Calculated properties

Task: estimate the r2SCAN shifted to the HSE06 gap result for Ca3Ce2PuN6 (C2/m).
Answer: refractive index at long wavelengths 2.79, electronic permittivity 7.79, refractive index at 589 nm 3.30, birefringence at long wavelengths 0.395, birefringence at 589 nm 0.623 and onset of direct absorption at 1 per μm 1.88 eV